At the PBEsol on HSE06 geometries level, Ir substituting for Al in α-aluminum(III) oxide [No. 167] (charge +1, spin 1/2, about C3 symmetry, nucleus: Al with 6 O at 1.81 to 2.07 Å, 2.72 Å from the atom with the most spin) (remark: the isotropic part lacks core polarization) shows an isotropic ²⁷Al hyperfine coupling a of 8.90 MHz and an axial ²⁷Al hyperfine coupling b (A∥ = a + 2b) of 1.32 MHz. At the r²SCAN on HSE06 geometries level, a missing N atom neighboring Li substituting for Al in aluminium nitride (AlN) (charge -2, spin 1/2, about Cs symmetry, nucleus: Al with 3 N at 1.92 to 1.96 Å, 2.99 Å from the atom with the most spin, mean of 2 alike) (remark: the isotropic part lacks core polarization) shows an isotropic ²⁷Al hyperfine coupling a of 78.0 MHz and an axial ²⁷Al hyperfine coupling b (A∥ = a + 2b) of 14.2 MHz.